[r²SCAN+rVV10] ErAlF6 (Fm-3m, No. 225): heat of formation = -4.18 eV per atom
[DFT-r2SCAN] CaPt4Si2 (P42/mnm, No. 136): shear modulus μ = 57 GPa, modulus of elasticity = 154 GPa
[r²SCANh] LiAg7B24O40 (P1, No. 1): calculated band gap E_g = 3.76 eV
[DFT-HSE06] CdAlBiTe (Pmn21, No. 31): calculated minimum direct band gap = 0.78 eV
[DFT-r2SCAN] Cu2CdGeTeS3 (010) (Cm, No. 8) (remark: on (010), next to Cu): r2SCAN H2* dissociation barrier = 0.82 eV, r2SCAN activation energy for H2 dissociation from the gas phase = 0.756 eV, transition-state (TS) energy for H2 splitting at the r2SCAN level = 0.76 eV
[DFT-r2SCAN] TiTa3Si2 (Fmm2), (110) surface: vacuum work function = 3.98 eV
[DFT-r2SCAN] ZnMnAl4Se8 (P-4, No. 81): shear modulus μ = 24 GPa, modulus of elasticity = 61 GPa
[DFT-r2SCAN] Sc5GeTe4 (C2/m, No. 12): net magnetic moment μ = 0.00 μB/atom